| Formula | Symmetry | Theory | Result |
|---|---|---|---|
| monoclinic AgRbS<sub>3</sub> | No. 15 | r²SCAN+rVV10 | Rb 4p orbital occupancy per atom 6.0; occupied Rb 4p band center relative to the valence band maximum -11.10 eV; Ag 4d orbital occupancy per atom 9.8; occupied Ag 4d band center relative to the valence band maximum -3.94 eV; S 3p orbital occupancy per atom 4.5; occupied S 3p band center relative to the valence band maximum -3.42 eV |
| triclinic C<sub>10</sub>H<sub>7</sub>F<sub>2</sub>N<sub>3</sub>O | No. 2 | r²SCAN+rVV10 | C 2p orbital occupancy per atom 2.6; occupied C 2p band center relative to the valence band maximum -4.89 eV; H 1s orbital occupancy per atom 0.7; occupied H 1s band center relative to the valence band maximum -5.70 eV; O 2p orbital occupancy per atom 4.6; occupied O 2p band center relative to the valence band maximum -3.01 eV |
| orthorhombic MoNiO<sub>9</sub>P<sub>2</sub>Zn | No. 62 | r²SCAN+U | P 3p orbital occupancy per atom 1.0; occupied P 3p band center relative to the valence band maximum -7.09 eV; O 2p orbital occupancy per atom 5.1; occupied O 2p band center relative to the valence band maximum -4.80 eV |
| tetragonal FeGe<sub>4</sub>Ni<sub>15</sub> | No. 123 | r²SCAN | Fe 3d orbital occupancy per atom 6.5; DOS-weighted average of E − E<sub>F</sub> over occupied Fe 3d states -3.80 eV; Ni 3d orbital occupancy per atom 8.9; DOS-weighted average of E − E<sub>F</sub> over occupied Ni 3d states -2.13 eV; Ge 4s orbital occupancy per atom 1.5; DOS-weighted average of E − E<sub>F</sub> over occupied Ge 4s states -9.85 eV |
| hexagonal Co<sub>3</sub>GaMo<sub>2</sub> | No. 194 | r²SCAN | Ga 4p orbital occupancy per atom 2.7; DOS-weighted average of E − E<sub>F</sub> over occupied Ga 4p states -3.97 eV |
| orthorhombic InLaPt<sub>2</sub> | No. 38 | r²SCAN | La 5d orbital occupancy per atom 2.1; DOS-weighted average of E − E<sub>F</sub> over occupied La 5d states -3.64 eV; La 4f orbital occupancy per atom 0.3; DOS-weighted average of E − E<sub>F</sub> over occupied La 4f states -2.61 eV; Pt 5d orbital occupancy per atom 9.0; DOS-weighted average of E − E<sub>F</sub> over occupied Pt 5d states -3.49 eV |
| AuZn2Sn | Cm | r²SCAN | Sn 5p orbital occupancy per atom 3.3; DOS-weighted average of E − E<sub>F</sub> over occupied Sn 5p states -3.35 eV |
| RhPt5Sn2 | Pbam | r²SCAN | Sn 5p orbital occupancy per atom 2.5; DOS-weighted average of E − E<sub>F</sub> over occupied Sn 5p states -5.17 eV |
| V3Mn | Cmcm | r²SCAN | V 3d orbital occupancy per atom 4.0; DOS-weighted average of E − E<sub>F</sub> over occupied V 3d states -1.45 eV; Mn 3d orbital occupancy per atom 5.8; DOS-weighted average of E − E<sub>F</sub> over occupied Mn 3d states -2.24 eV |
| triclinic Ca<sub>2</sub>CrO<sub>8</sub>Ta<sub>2</sub> | No. 2 | r²SCAN+U | Cr 3d orbital occupancy per atom 4.3; occupied Cr 3d band center relative to the valence band maximum -1.27 eV; Ta 5d orbital occupancy per atom 2.4; occupied Ta 5d band center relative to the valence band maximum -5.48 eV; O 2p orbital occupancy per atom 5.0; occupied O 2p band center relative to the valence band maximum -4.13 eV |
| orthorhombic AlSr<sub>6</sub>Zn<sub>5</sub> | No. 65 | r²SCAN | Zn 3d orbital occupancy per atom 10; DOS-weighted average of E − E<sub>F</sub> over occupied Zn 3d states -7.20 eV; Al 3p orbital occupancy per atom 3.3; DOS-weighted average of E − E<sub>F</sub> over occupied Al 3p states -0.96 eV |
| Sc2FeRh9 | P4/mmm | r²SCAN | Sc 3d orbital occupancy per atom 1.8; DOS-weighted average of E − E<sub>F</sub> over occupied Sc 3d states -2.51 eV; Fe 3d orbital occupancy per atom 6.4; DOS-weighted average of E − E<sub>F</sub> over occupied Fe 3d states -3.66 eV; Rh 4d orbital occupancy per atom 8.3; DOS-weighted average of E − E<sub>F</sub> over occupied Rh 4d states -2.61 eV |
| tetragonal CaGeMg<sub>2</sub> | No. 129 | r²SCAN | Ge 4s orbital occupancy per atom 1.7; DOS-weighted average of E − E<sub>F</sub> over occupied Ge 4s states -8.65 eV; Ge 4p orbital occupancy per atom 4.5; DOS-weighted average of E − E<sub>F</sub> over occupied Ge 4p states -2.44 eV |
| triclinic Mn<sub>5</sub>O<sub>14</sub>Si<sub>4</sub> | No. 2 | r²SCAN+U | Mn 3d orbital occupancy per atom 5.1; occupied Mn 3d band center relative to the valence band maximum -3.08 eV; Si 3p orbital occupancy per atom 0.9; occupied Si 3p band center relative to the valence band maximum -5.58 eV; O 2p orbital occupancy per atom 5.2; occupied O 2p band center relative to the valence band maximum -4.05 eV |
| Cr4SnTe8 | R-3m | r²SCAN+rVV10 | Cr 3d orbital occupancy per atom 4.9; DOS-weighted average of E − E<sub>F</sub> over occupied Cr 3d states -1.92 eV; Sn 5s orbital occupancy per atom 1.8; DOS-weighted average of E − E<sub>F</sub> over occupied Sn 5s states -6.40 eV; Sn 5p orbital occupancy per atom 1.9; Te 5s orbital occupancy per atom 1.8 |
| tetragonal As<sub>3</sub>La<sub>2</sub>Y | No. 139 | r²SCAN+rVV10 | As 4p orbital occupancy per atom 4.0; DOS-weighted average of E − E<sub>F</sub> over occupied As 4p states -1.78 eV |